{"formula": "clean 2×1-reconstructed Si(001) surface", "case": "band of the twist of SiH2 bonded to C and Si (mixed with the rock of CH3 bonded to Si; one mode per cell) at the reacting site after the step SiH3CH3(g) → SiH2CH3* + H* (at the two atoms of one dimer (bare Si and bare Si)), cell area 2.4 nm²", "xc": "rev-vdW-DF2", "remark": "the product may have lower forms", "ν̃_harm [cm-1]": 586}
{"formula": "amorphous SiO₂ with a surface OH density of 4.1 nm⁻²", "case": "band of the bend of CH bonded to two C and Hf (mixed with the C-C stretch of CH bonded to two C and Hf; the 4th highest in wavenumber of 6 such; 2 modes per cell) at the reacting site after the step O-H* + O-Hf(C5H5)(NMe2)2* → (O)2Hf(C5H5)(NMe2)* + HNMe2 (earlier: HfCp(NMe2)3 binds at O-H and loses NMe2 as HNMe2), cell area 1.5 nm²", "xc": "rev-vdW-DF2", "remark": "such values missed their lab check in r2SCAN+rVV10; one small patch, and a learned potential made the glass; the product may have lower forms", "ω_harm (intensity-weighted mean) [cm-1]": 1007}